First-principles data

crystal & case & functional & remark & result \\
\hline
the reaction SiHF2* → SiF2* + H* on Si/Ti-terminated Ti5Si3(0001) & - & r²SCAN+rVV10//rev-vdW-DF2 & not checked against measurements; run without spin, with rev-vdW-DF2's change with spin added; the program warned about an electronic state & ΔE_rxn (species adsorbed separately) -0.79 eV \\
a-In–Ga–Zn–O with cation ratio In:Ga:Zn = 3:1:2 & O atom (bonded to 1 In, 2 Ga and 1 Zn; 2.83 Å from the defect) at interstitial H (charge +1; as a hydroxyl; nearest metals Zn at 2.5 Å, In at 2.5 Å, In at 2.8 Å, In at 2.9 Å and Ga at 2.9 Å) & LAK on r²SCAN geometries & such values missed their lab check; a learned potential made the glass & ¹⁷O C_Q 3.00 MHz \\